Simulation summary

At the MACE-MPA-0+D3(BJ) (machine-learned potential) level, LuGaO3 in R32 (remark: without LO-TO splitting) shows a highest phonon wavenumber at q = 0 (without LO–TO splitting) of 627 1/cm.